Computed values

Q: What does r²SCAN on r²SCAN+rVV10 geometries give for reacted CO (inserted into a surface Si-O bond) on dried amorphous SiO<sub>2</sub> surface with strained, exposed Si and a free OH density of 1.4 nm⁻² (adsorbed at an areal density of 0.69/nm²) (remark: one small patch, and a learned potential made the glass; the surface is metastable, as it has a lower form; other products may be lower)?
A: The E<sub>vac</sub>(with adsorbate) − E<sub>vac</sub>(without adsorbate) is 0.16 eV.